Simulation summary

Crystal & Theory & Remark & Result \\
\hline
BN(0001) [P6_3/mmc]/InP(110) [F-43m] interface & r2SCAN+rVV10 & - & work per unit area to separate the interface into two free surfaces 0.26 J/m²; closest atomic contact across the interface 3.35 angstrom; dipole potential step across the interface -0.30 eV \\
R-3m GeSb2Te4(0001) on R-3m Bi4Te3(10-14) & r2SCAN+rVV10 & - & work per unit area to separate the interface into two free surfaces 0.33 J/m²; closest atomic contact across the interface 3.20 angstrom; dipole potential step across the interface 0.41 eV \\
HfO2(100) [Pca2_1]/CaGe2O5(100) [P-1] interface & r2SCAN+rVV10 & - & work per unit area to separate the interface into two free surfaces 1.32 J/m²; closest atomic contact across the interface 1.88 angstrom; dipole potential step across the interface 0.37 eV \\
Fm-3m LaMg3(111) on C2/c Lu2SiO5(11-1) & r2SCAN+rVV10 & this method failed a lab check: work of separation & work per unit area to separate the interface into two free surfaces 1.40 J/m² \\
SiGe(110) [F-43m]/InGaN2(100) [Pmc2_1] [wurtzite (11-20)] interface & r2SCAN+rVV10 & - & work per unit area to separate the interface into two free surfaces 2.17 J/m²; closest atomic contact across the interface 1.72 angstrom; dipole potential step across the interface 0.93 eV \\
AlP(111)A [F-43m]/Pr2O3(0001) [P-3m1] interface & r2SCAN+rVV10 & - & work per unit area to separate the interface into two free surfaces 2.08 J/m²; closest atomic contact across the interface 1.83 angstrom; dipole potential step across the interface 1.31 eV \\
Mo(110) bonded to SrMoO4(001) & r2SCAN+rVV10 & this method failed a lab check: a work of adhesion's change between two substrates & reversible work per unit area to separate the interface into two free surfaces 1.63 J/m²; min(W_sep, 2γ_metal) 1.63 J/m²; contact angle 121 degrees \\
CuInS2(110) [I-42d]/CuCl(110) [F-43m] interface & r2SCAN+rVV10 & - & reversible work per unit area to separate the interface into two free surfaces 0.81 J/m²; minimum atom–atom separation across the interface 2.18 angstrom; potential energy step across the interfacial dipole layer 0.00 eV \\